Within CCSD(T) with measured sublimation enthalpies and rev-vdW-DF2's formation energy of the solid, the reaction 5 Mo(N(CH3)2)4(g) + Si3H8(g) → Mo5Si3(s) + 14 HN(CH3)2(g) + 6 CH3NCH2(g) is found to have a reaction enthalpy at 298 K of -8.56 eV. An In atom (neighbours O at 2.11, 2.14, 2.19, 2.24, 2.27 and 2.40 Å; nearest metal Ga at 2.93 Å; 4.45 Å from the defect) at an O vacancy holding one H (charge 0; as H on metal; the missing O was bonded to 1 In and 2 Ga; nearest metals In at 2.1 Å, Ga at 2.1 Å, Ga at 2.2 Å, Ga at 3.1 Å and In at 3.4 Å) in amorphous In-Ga oxide (In:Ga = 1:1) was studied in HSE06 on r2SCAN geometries (remark: not checked against measurements; a learned potential made the glass; this method's Ga and In couplings were 30 to 70% too small in two measured radicals; the isotropic part lacks core polarization; this form is never the stable one in HSE06), where its isotropic ¹¹⁵In hyperfine coupling equals 67.3 MHz, its principal ¹¹⁵In hyperfine value (smallest in size) equals 65.3 MHz, its principal ¹¹⁵In hyperfine value (middle in size) equals 65.4 MHz and its principal ¹¹⁵In hyperfine value (largest in size) equals 71.1 MHz. A primary O recoil in hafnium oxide (HfO2) (monoclinic (baddeleyite), β = 99° with a < b < c, 3-coordinated by Hf, N = 192, T = 0 K, recoil direction d = [1 -0.98 0.34], 17° from the direction to a bonded neighbour, 0.6 Å miss distance from the Hf atom 2.0 Å ahead, one trajectory, recoil energy 42.8 eV) was studied in r2SCAN molecular dynamics (remark: the pseudopotentials are a few % off in the closest collision), where its distance of the struck atom from its site (at 27.67 fs) equals 3.00 Å, its distance of the struck atom from its site (at 41.05 fs) equals 3.99 Å, its distance of the struck atom from its site (at 62.67 fs) equals 4.95 Å, its distance of the struck atom from its site (at 94.01 fs) equals 5.04 Å, its distance of the struck atom from its site (at 140.43 fs) equals 5.45 Å and its distance of the struck atom from its site (at 208.37 fs) equals 5.18 Å. Within PBEsol on rescaled r2SCAN geometries, bromine trapped by the molybdenum vacancy in molybdenum mononitride (MoN) in Pnma, no. 62 (Br with 5 Mo and 6 N neighbors, host N shifted to off-lattice positions) (remark: not checked against measurements; the small cell strains the interstitial, raising its energy; the small cell strains the trapped impurity, raising its energy) is found to have a binding energy of interstitial Br to the vacancy (positive if they attract, without zero-point energy) of 2.62 eV and a binding energy of interstitial Br to the vacancy (positive if they attract, with zero-point energy from r2SCAN) of 2.63 eV. Within r2SCAN+rVV10//rev-vdW-DF2, OCHCC(O)O* dissociation into CC(O)O* and HCO* on Ir(100) (remark: not checked against measurements) is found to have a reaction energy (each species adsorbed separately) of 0.24 eV. Pt interstitial in a-Al2O3 (q = +3, midgap Fermi level, mean over the most stable site in each supercell) was studied in r2SCAN (remark: not checked against measurements; a learned potential made the glass), where its solution energy (against bulk Pt) equals 6.38 eV and its solution energy (against a free Pt atom) equals 0.71 eV. The etch step (*Si)2SiCl2 + Br(g) → (*Si)SiBrCl2 + *Si• (Br• breaking the Si-Si back bond; once the site has reacted with 1 Cl2) on Si(100)-(2×1):Cl with one Cl on each dimer atom (periodic surface cell, 1.18 nm² in area) was studied in r2SCAN+rVV10 (remark: includes the strain of a crowded layer), where its Si-Br distance at the transition state (a bond that the reaction forms) equals 3.02 Å, its Si-Si distance at the transition state (a bond that the reaction breaks) equals 2.47 Å and its lower bound on the transition state's imaginary frequency equals 115 cm-1. a single Pd adatom on monolayer MoTe2 was studied in r2SCAN+rVV10 (remark: this method missed its lab check on metal adatoms), where its adsorption energy from the free atom (negative if bound) equals -2.867 eV. Ca on Al's site next to Hf on Al's site in α-Al2O3 in R-3c (charge -1, spin 1/2, about C3 symmetry, nucleus: Al with 6 O at 1.84 to 2.01 Å, 3.52 Å from the atom with the most spin, mean of 3 alike) was studied in DD-PBE0 on HSE06 geometries, where its quadrupole coupling eQVzz/h of ²⁷Al equals -4.39 MHz and its net spin on the atom (in its Voronoi cell) equals 0.001 electrons. the third transition state in the aqueous cleavage of the B-N bond of B(NH2)2-NHB(NH2)2 (a cluster model of boron nitride) by HF with H3O⁺ (3 further explicit waters, etchant at 1 mol/L, its parts already together, associative path; at this point: H transfer) was studied in B3LYP-D4/C-PCM, where its B-N distance (bond to the leaving group) equals 1.540 Å and its magnitude of the imaginary frequency equals 666 cm-1. An O atom (bonded to 1 Ga and 2 Zn; 3.27 Å from the defect) at interstitial H (charge +1; as a hydroxyl; nearest metals Zn at 2.4 Å, Zn at 2.5 Å, Zn at 2.5 Å, Zn at 2.6 Å and Zn at 2.8 Å) in amorphous gallium-zinc oxide (1:5 Ga:Zn) was studied in r2SCAN (remark: such values missed their lab check; a learned potential made the glass; includes a lasting rearrangement of the glass), where its quadrupole coupling C_Q of ¹⁷O equals 3.67 MHz and its field-gradient asymmetry η equals 0.39. Within RPBE//r2SCAN+rVV10, the reaction Zn(CH3)2(g) → ZnCH3* + CH3* (dissociative adsorption; ZnCH3 goes to the As atom and CH3 to the In atom) at two bonded surface atoms (bare In and bare As) on clean InAs(110) (1.57 nm² cell) (remark: not checked against measurements) is found to have an adsorption energy before reaction (negative if bound) of 0.35 eV and a reaction energy (from the separated reactants to the product) of -0.14 eV. Within r2SCAN with half a core hole, an O atom (neighbours Ga at 1.82 Å (which has 4 O), Ga at 1.89 Å (5 O), Ga at 2.00 Å (5 O)) in amorphous gallium-zinc oxide (2:1 Ga:Zn) (pristine, quenched model 4, 1 eV broadening, energies calibrated against the measured ZnO peak) (remark: not checked against measurements; a learned potential made the glass) is found to have a peak cross-section of the O K-edge absorption (1st of 3 peaks) of 1.28 Mb, a peak cross-section of the O K-edge absorption (2nd of 3 peaks) of 0.90 Mb and a peak cross-section of the O K-edge absorption (3rd of 3 peaks) of 0.49 Mb. Within HSE06, a Bi atom occupying an In lattice site (Bi_In) in bixbyite indium oxide in Ia-3, no. 206 (charge +1, spin 1/2, on the In site with 6 O at a mean 2.19 Å, about C2 symmetry, nucleus: In with 6 O at 2.11 to 2.26 Å, 3.44 Å from the atom with the most spin, mean of 2 alike) (remark: the isotropic part lacks core polarization) is found to have an isotropic ¹¹⁵In hyperfine coupling a of -15.0 MHz and an axial ¹¹⁵In hyperfine coupling b (A∥ = a + 2b) of -0.39 MHz. Within HSE06 ΔSCF, an N atom (bonded to 1 Al at 1.79 Å and 3 Ga at 1.88 to 2.24 Å; 2.2 Å from the defect's centre; 1.5 Å into the Al0.25Ga0.75N from the interface at the metal face (0001) of Al0.25Ga0.75N) at a Ga dangling bond (backed by three N) (charge -1; 0.2 Å into the Al0.25Ga0.75N from the interface at the metal face (0001) of Al0.25Ga0.75N) in a stack of SiO2 on the polar faces of Al0.25Ga0.75N (remark: atoms' shifts narrowly missed their lab check; one small model of the interface) is found to have a core-level N 1s binding-energy shift (relative to the same atom without the defect) of -1.30 eV. Within ωB97M-V//ωB97X-D3(BJ), the gas-phase ion-pair formation e⁻ + SeCl(NMe2) → SeCl⁻ + NMe2⁺ (rearranged) + e⁻ (remark: not checked against measurements) is found to have a thermochemical threshold energy at 0 K of 5.65 eV.